Zr6CO2 (P-31m) was studied in r2SCAN, where its unscreened plasma energy of free electrons equals 2.80 eV, its lowest plasmon equals 16.35 eV, its sunlight absorbed by an opaque piece equals 49 %, its daylight through a 10 nm film equals 30 %, its width of hyperbolic range equals 0.00 eV and its mean interband ε2 from 800 to 2500 nm equals 28. Within r2SCAN, L10 PtZn (P4/mmm) is found to have a unscreened plasma energy of free electrons of 7.61 eV, a least unscreened plasma energy over polarisations of 6.11 eV, a lowest plasmon of 19.01 eV, a plasmonic quality −ε1/ε2 at 633 nm of 0.46, a sunlight absorbed by an opaque piece of 32 % and a daylight through a 10 nm film of 33 %. LaInGe2 (P4/mmm) was studied in r2SCAN, where its unscreened plasma energy of free electrons equals 7.17 eV, its least unscreened plasma energy over polarisations equals 6.77 eV, its lowest plasmon equals 13.95 eV, its plasmonic quality −ε1/ε2 at 633 nm equals 0.98, its sunlight absorbed by an opaque piece equals 25 % and its daylight through a 10 nm film equals 24 %. IrCu4Zn (Cmmm) was studied in r2SCAN, where its unscreened plasma energy of free electrons equals 5.31 eV, its least unscreened plasma energy over polarisations equals 4.99 eV, its plasmonic quality −ε1/ε2 at 633 nm equals 0.18, its sunlight absorbed by an opaque piece equals 36 %, its daylight through a 10 nm film equals 20 % and its width of hyperbolic range equals 0.00 eV. Within r2SCAN, RhZnGa (Pmmm) is found to have a unscreened plasma energy of free electrons of 6.87 eV, a least unscreened plasma energy over polarisations of 5.70 eV, a lowest plasmon of 14.25 eV, a plasmonic quality −ε1/ε2 at 633 nm of 0.81, a sunlight absorbed by an opaque piece of 36 % and a daylight through a 10 nm film of 57 %. Mg3Au4Zn4 (Immm) was studied in r2SCAN, where its unscreened plasma energy of free electrons equals 6.42 eV, its least unscreened plasma energy over polarisations equals 5.93 eV, its lowest plasmon equals 9.33 eV, its plasmonic quality −ε1/ε2 at 633 nm equals 1.5, its sunlight absorbed by an opaque piece equals 18 % and its daylight through a 10 nm film equals 23 %. Within r2SCAN, Na4HgTl3 (P-4m2) is found to have a unscreened plasma energy of free electrons of 3.43 eV, a least unscreened plasma energy over polarisations of 3.12 eV, a lowest plasmon of 9.43 eV, a plasmonic quality −ε1/ε2 at 633 nm of 0.55, a sunlight absorbed by an opaque piece of 36 % and a daylight through a 10 nm film of 20 %. GdFe2B2 (I4/mmm) was studied in r2SCAN, where its unscreened plasma energy of free electrons equals 3.46 eV, its least unscreened plasma energy over polarisations equals 3.31 eV, its lowest plasmon equals 14.24 eV, its sunlight absorbed by an opaque piece equals 47 %, its daylight through a 10 nm film equals 28 % and its width of hyperbolic range equals 0.00 eV. Sb3As (R-3m) was studied in r2SCAN+rVV10, where its unscreened plasma energy of free electrons equals 8.32 eV, its least unscreened plasma energy over polarisations equals 8.17 eV, its lowest plasmon equals 5.45 eV, its plasmonic quality −ε1/ε2 at 633 nm equals 4.3, its sunlight absorbed by an opaque piece equals 7 % and its daylight through a 10 nm film equals 16 %. Within r2SCAN, shandite Ni3Pb2S2 is found to have a unscreened plasma energy of free electrons of 2.04 eV, a least unscreened plasma energy over polarisations of 1.91 eV, a sunlight absorbed by an opaque piece of 48 %, a daylight through a 10 nm film of 25 % and a mean interband ε2 from 800 to 2500 nm of 31. Within r2SCAN, SmMo6S8 (R-3) is found to have a unscreened plasma energy of free electrons of 1.45 eV, a least unscreened plasma energy over polarisations of 1.02 eV, a lowest plasmon of 20.92 eV, a sunlight absorbed by an opaque piece of 60 %, a daylight through a 10 nm film of 26 % and a width of hyperbolic range of 0.00 eV. Within r2SCAN, Sc4GeCAs (I4mm) is found to have a unscreened plasma energy of free electrons of 2.49 eV, a lowest plasmon of 16.23 eV, a sunlight absorbed by an opaque piece of 57 %, a daylight through a 10 nm film of 31 %, a width of hyperbolic range of 0.00 eV and a mean interband ε2 from 800 to 2500 nm of 15. Y5Rh6Zn (Immm) was studied in r2SCAN, where its unscreened plasma energy of free electrons equals 3.67 eV, its least unscreened plasma energy over polarisations equals 3.29 eV, its lowest plasmon equals 11.81 eV, its plasmonic quality −ε1/ε2 at 633 nm equals 0.35, its sunlight absorbed by an opaque piece equals 41 % and its daylight through a 10 nm film equals 39 %. AuBi (Cmcm) was studied in r2SCAN, where its unscreened plasma energy of free electrons equals 7.70 eV, its least unscreened plasma energy over polarisations equals 7.11 eV, its lowest plasmon equals 10.24 eV, its plasmonic quality −ε1/ε2 at 633 nm equals 0.65, its sunlight absorbed by an opaque piece equals 27 % and its daylight through a 10 nm film equals 20 %. Within r2SCAN, PdZnIn (Cmcm) is found to have a unscreened plasma energy of free electrons of 6.30 eV, a least unscreened plasma energy over polarisations of 5.09 eV, a lowest plasmon of 12.33 eV, a plasmonic quality −ε1/ε2 at 633 nm of 0.29, a sunlight absorbed by an opaque piece of 32 % and a daylight through a 10 nm film of 25 %. Within r2SCAN, Sc5P4Se (I4/m) is found to have a unscreened plasma energy of free electrons of 3.66 eV, a least unscreened plasma energy over polarisations of 3.60 eV, a lowest plasmon of 0.95 eV, a width of clear window above plasmon of 0.00 eV, a sunlight absorbed by an opaque piece of 61 % and a daylight through a 10 nm film of 36 %.